formula; space group; method; V/N [A^3/atom]
hexagonal Zr5Sb3As; P63/mcm; r²SCAN; 21.3
La2MgCo; C2/m; r²SCAN; 27.9
monoclinic LaAgIn3; C2/m; r²SCAN; 25.7
rhombohedral Hf5Sn2C3; R-3m; r²SCAN; 16.4
orthorhombic TaV4W3; Pmmm; r²SCAN; 14.7
orthorhombic BaZnSe2; Pnma; r²SCAN+rVV10; 28.9
tetragonal Zr10NiSnSb4; I422; r²SCAN; 21.6
Hf2FeSb; P21/m; r²SCAN; 19.7